| crystal | space group | case | theory | remark | generalized stacking fault energy (GSFE) at the end of the slip path, relaxed only normal to the fault plane [mJ/m²] |
|---|---|---|---|---|---|
| trinickel silicide | Pm-3m, cubic | 1/6[11-2](111) slip, interplanar spacing 2.00 Å at the slip plane | LDA on r²SCAN geometries | not checked against measurements | 727 |